Formula  Space group  System  Theory  Calculated band gap [eV]  measured
YAlO3  R32  +2.4% uniaxial strain along [1-100], other dimensions held  HSE  5.71  -
NaCrO2  C2/m  -  RPBE  1.79  -
cubic perovskite BaZrO3  -  started as Amm2  GW (G₀W₀@PBE)  4.61  band gap 5.3 eV (cubic perovskite)
cassiterite (SnO2)  -  +2.4% biaxial strain in the (110) plane, other dimensions held  HSEsol  2.07  SnO2 (P42/mnm): band gap 3.7 eV (n-type)
hexagonal Ag2O  -  -2% uniaxial strain along [11-20]  PBE+D4  0.00  unstrained Ag2O (Pn-3m): band gap 1.4 eV (direct, approximate)
HgZnS2  R3m  -  HSE  1.35  -
R-MnO2  -  -  GGA-PBEsol  0.61  MnO2 (β, P42/mnm): band gap 0.26 eV
AlN  F-43m  -  HSE06@PBE  4.61  band gap 5.34 eV (zincblende)
FeCo2Pd  P4mm  -  revPBE  0.00  -
WMo4As4P  Cm  +2.4% biaxial strain in the (001) plane  GGA-PBEsol  0.00  -
InGa2Al3N6  P3m1  -  HSE03  2.19  -
ZrO2  P42/nmc  +1.6% uniaxial strain along [100], other dimensions held  GW (G₀W₀@LDA)  5.60  unstrained ZrO2 (tetragonal, P42/nmc): band gap 5.8 eV
Sb4GaAlAs6  P3m1  -  HSE03  0.00  -
tetragonal ZrOS  P4/nmm  -  HSE06+D3(BJ)  1.63  -
cubic Cs3Sb  -  -3% uniaxial strain along [110], other dimensions held  HSE06@PBE  1.28  unstrained Cs3Sb (DO3, Fm-3m): band gap 1.6 eV
TlSe-type TlInTe2  -  on the lattice of TlInSe2  LDA  0.00  unstrained TlInTe2 (I4/mcm): band gap 0.86 eV (indirect)